DFT results

MnFe<sub>2</sub>Ni (P4/mmm, #123), -1% [001] uniaxial strain by DFT (LDA) (remark: doubtful) -> near-Fermi-level density of states (DOS, window half-width ≈ 0.2 eV) 1.346 states/eV per atom, Fermi-surface average of v<sub>F</sub> 2.828 10⁵ m/s, electron spin polarization in an energy window around E<sub>F</sub> -2.70 %, max. atomic spin moment m<sub>s</sub> 1.185 Bohr magnetons, energy difference ΔE with respect to the unstrained lattice 0.750 meV atom⁻¹, σ (uniaxial, tension positive) -2.504 GPa
ZnScGaO<sub>4</sub> (R3m, #160) by SevenNet-l3i5 (machine-learned potential) -> average volume per atom 11.7 Å³ per atom
TiMo<sub>7</sub> (P2/m, #10) by DFT (PBE) -> minimum first-shell distance around Mo 2.716 Å, longest Mo bond length in the first coordination shell 2.753 Å
CaF<sub>2</sub> (P4<sub>2</sub>/mnm, #136), ε<sub>biax</sub> = +3.6% in the (001) plane, all other strains zero by DFT (r2SCAN) -> energy difference ΔE with respect to the unstrained lattice 14.90 meV atom⁻¹, average in-plane stress (σ<sub>xx</sub> + σ<sub>yy</sub>)/2 (tensile > 0) 4.567 GPa
double perovskite MgLa<sub>2</sub>TiO<sub>6</sub>, under 9 GPa by DFT (PBE) -> average electron effective mass 2.00 mₑ
TaMoS<sub>2</sub>Te<sub>2</sub> (P-6m2, #187) by r2SCAN+D3(BJ) -> near-Fermi-level density of states (DOS, window half-width ≈ 0.2 eV) 0.571 states/eV per atom
InGaAl2O6 (R3), +1% biaxial strain in the (0001) plane by DFT (PBE) (remark: doubtful) -> direction-averaged hole mass m<sub>h</sub> (harmonic mean) 1.769 mₑ
Hf6O (P-31c), +1% biaxial strain in the (0001) plane by DFT (r2SCAN) -> length of lattice vector a 5.606 Å, unit cell dimension c 10.13 Å, ρ<sub>calc</sub> 13.09 g/cm^3, mean nearest-neighbour distance 2.271 Å, minimum first-shell distance around O 2.271 Å, longest O bond length in the first coordination shell 2.271 Å
L12 AuCu<sub>3</sub>, lattice fixed to that of PdCu<sub>3</sub> by DFT (r2SCAN) (remark: doubtful) -> Fermi-surface average of v<sub>F</sub> 8.844 10⁵ m/s
Ge<sub>2</sub>SiN<sub>4</sub> (P2<sub>1</sub>/m, #11), (001) biaxial strain, ε = +3% by DFT (LDA) -> longest N bond length in the first coordination shell 1.865 Å, perpendicular strain ε<sub>⊥</sub> along the (001) normal -2.361 %
Ga<sub>3</sub>AlN<sub>4</sub> (P3m1, #156), -0.8% [0001] uniaxial strain by DFT (PBEsol) -> direction-averaged hole mass m<sub>h</sub> (harmonic mean) 0.494 mₑ, energy difference ΔE with respect to the unstrained lattice 0.800 meV atom⁻¹, σ (uniaxial, tension positive) -2.761 GPa
LaMnZn<sub>2</sub> (P4/mmm, #123), -3% [100] uniaxial strain by SCAN -> near-Fermi-level density of states (DOS, window half-width ≈ 0.2 eV) 0.683 states/eV per atom, electron spin polarization in an energy window around E<sub>F</sub> -8.34 %, max. atomic spin moment m<sub>s</sub> 3.862 Bohr magnetons